DFT results

wurtzite GaN with Be on 12.5% of the cation sites and Hf on 12.5% of the cation sites, stress-free, one quasi-random Ga36Be6Hf6N48 cell, uniform polarization reversal through the layered hexagonal structure by HSE06 on r²SCAN+rVV10 geometries (remark: not checked against measurements) => switching barrier E$_{b}$ 324.1 meV per formula unit
AlN (wurtzite), Ca content 16.7% and Hf content 16.7% of cation sites, (0001) film, 0% biaxial strain, Al$_{32}$Ca$_{8}$Hf$_{8}$N$_{48}$ SQS cell, homogeneous polarization switching via the h-BN-like structure by r²SCAN+rVV10 (remark: not checked against measurements) => switching barrier E$_{b}$ 312.3 meV per formula unit, reaction energy of polarization switching, E$_{final}$ − E$_{initial}$, without dopant rearrangement -15.8 meV per formula unit, switched charge density along c divided by two (P$_{s}$) 112.2 μC/cm2
wurtzite AlN with Be on 12.5% of the cation sites and Hf on 12.5% of the cation sites, stress-free, one quasi-random Al36Be6Hf6N48 cell, lowest unconstrained path found for polarization reversal in 48 formula units by DFT-LDA (remark: not checked against measurements) => switching barrier E$_{b}$ 63.2 meV per formula unit
polar orthorhombic (Pca21) Hf$_{0.5}$Zr$_{0.5}$O$_{2}$, (011) film, -1% biaxial strain, Hf$_{16}$Zr$_{16}$O$_{64}$ SQS cell, homogeneous polarization switching with polar and spacer layers interchanged by DFT-LDA (remark: not checked against measurements) => switching barrier E$_{b}$ 54.0 meV per formula unit, switched charge density along c divided by two (P$_{s}$) 58.3 μC/cm2
AlN (wurtzite), Mg content 8.33% and Zr content 8.33% of cation sites, (0001) film biaxially strained by +2%, one Al$_{40}$Mg$_{4}$Zr$_{4}$N$_{48}$ SQS, P reversal in 48 f.u., lowest path found, path unconstrained by r²SCAN+rVV10 (remark: not checked against measurements) => switching barrier E$_{b}$ 70.8 meV per formula unit
vacancy-compensated Be-doped Pca2₁ ZrO$_{2}$, Be on 3.12% of cation sites and vacancies on 1.56% of O sites, film orientation (111), biaxial strain +2%, one Zr$_{31}$BeO$_{63}$ SQS, switching path: uniform, via Pbcm, oxygen through the cation planes by DFT (PBEsol) (remark: not checked against measurements) => switching barrier E$_{b}$ 166.3 meV per formula unit, reaction energy of polarization switching, E$_{final}$ − E$_{initial}$, without dopant rearrangement 17.7 meV per formula unit, switched charge density along c divided by two (P$_{s}$) 76.1 μC/cm2
polar orthorhombic (Pca21) ZrO2 with Y on 3.12% of the cation sites and Cl on 1.56% of the anion sites, stress-free, one quasi-random Zr31YO63Cl cell, uniform polarization reversal through the tetragonal structure by DFT-LDA (remark: not checked against measurements) => switching barrier E$_{b}$ 45.2 meV per formula unit, reaction energy of polarization switching, E$_{final}$ − E$_{initial}$, without dopant rearrangement 5.6 meV per formula unit, switched charge density along c divided by two (P$_{s}$) 55.3 μC/cm2
polar orthorhombic (Pca21) ZrO$_{2}$ with La on 12.5% of the cation sites and W on 6.25% of the cation sites, stress-free, single Zr$_{26}$La$_{4}$W$_{2}$O$_{64}$ special quasirandom structure, collective polarization reversal through the nonpolar tetragonal intermediate by r²SCAN+rVV10 (remark: not checked against measurements; the path passes a structure below both polar states; probably an upper bound; the tetragonal structure is distorted) => switching barrier E$_{b}$ 7.1 meV per formula unit
polar orthorhombic (Pca21) ZrO2 with Ho on 6.25% of the cation sites and compensating vacancies on 1.56% of the O sites, stress-free, one quasi-random Zr30Ho2O63 cell, uniform polarization reversal with oxygen crossing the cation planes, through Pbcm by HSE06 on r²SCAN+rVV10 geometries (remark: not checked against measurements) => switching barrier E$_{b}$ 164.0 meV per formula unit
polar orthorhombic (Pca21) ZrO2 with Ga on 6.25% of the cation sites and compensating vacancies on 1.56% of the O sites, (001) film at -2% biaxial strain, one quasi-random Zr30Ga2O63 cell, lowest unconstrained path found for polarization reversal in 32 formula units by r²SCAN+rVV10 (remark: not checked against measurements; its saddle is one of uniform reversal) => switching barrier E$_{b}$ 30.4 meV per formula unit
vacancy-compensated Ba-doped Pca2₁ Hf$_{0.5}$Zr$_{0.5}$O$_{2}$, Ba on 3.12% of cation sites and vacancies on 1.56% of O sites, (001) film, +2% biaxial strain, Zr$_{16}$Hf$_{15}$BaO$_{63}$ SQS cell, homogeneous polarization switching with polar and spacer layers interchanged by r2SCAN meta-GGA (remark: not checked against measurements) => switching barrier E$_{b}$ 16.1 meV per formula unit, reaction energy of polarization switching, E$_{final}$ − E$_{initial}$, without dopant rearrangement 14.7 meV per formula unit, switched charge density along c divided by two (P$_{s}$) 38.2 μC/cm2
polar orthorhombic (Pca21) Hf$_{0.5}$Zr$_{0.5}$O$_{2}$ with Y on 6.25% of the cation sites and Ta on 6.25% of the cation sites, Hf$_{14}$Zr$_{14}$Y$_{2}$Ta$_{2}$O$_{64}$ SQS (one configuration), (001) film strained biaxially by 0%, collective polarization reversal, o-t-o path by r2SCAN meta-GGA (remark: not checked against measurements) => switching barrier E$_{b}$ 55.7 meV per formula unit, reaction energy of polarization switching, E$_{final}$ − E$_{initial}$, without dopant rearrangement -4.4 meV per formula unit, switched charge density along c divided by two (P$_{s}$) 50.8 μC/cm2
vacancy-compensated Nd-doped Pca2₁ HfO$_{2}$, Nd on 6.25% of cation sites and vacancies on 1.56% of O sites, Hf$_{30}$Nd$_{2}$O$_{63}$ SQS (one configuration), (111) film strained biaxially by -2%, collective polarization reversal, o-t-o path by r2SCAN meta-GGA (remark: not checked against measurements) => switching barrier E$_{b}$ 65.4 meV per formula unit, reaction energy of polarization switching, E$_{final}$ − E$_{initial}$, without dopant rearrangement 43.5 meV per formula unit, switched charge density along c divided by two (P$_{s}$) 48.4 μC/cm2
Hf$_{0.5}$Zr$_{0.5}$O$_{2}$:(Gd,F) in the polar Pca2₁ phase, 12.5% cation-site Gd and 6.25% anion-site F, stress-free, single Hf$_{14}$Zr$_{14}$Gd$_{4}$O$_{60}$F$_{4}$ special quasirandom structure, collective polarization reversal through the nonpolar tetragonal intermediate by DFT (PBEsol) (remark: not checked against measurements; the tetragonal structure is distorted) => switching barrier E$_{b}$ 53.5 meV per formula unit, reaction energy of polarization switching, E$_{final}$ − E$_{initial}$, without dopant rearrangement 14.3 meV per formula unit, switched charge density along c divided by two (P$_{s}$) 47.3 μC/cm2
wurtzite AlN co-doped with 12.5% Mg and 12.5% Hf on the cation sublattice, with the dopants restricted to every other basal plane, σ = 0, Al$_{36}$Mg$_{6}$Hf$_{6}$N$_{48}$ cell, lowest unconstrained +P → −P path found for 48 f.u. by DFT-LDA (remark: not checked against measurements) => switching barrier E$_{b}$ 76.6 meV per formula unit
AlN (wurtzite), Zn content 16.7% and Ti content 16.7% of cation sites, (0001) film biaxially strained by 0%, one Al$_{32}$Zn$_{8}$Ti$_{8}$N$_{48}$ SQS, P reversal in 48 f.u., lowest path found, path unconstrained by r2SCAN meta-GGA (remark: not checked against measurements) => switching barrier E$_{b}$ 87.7 meV per formula unit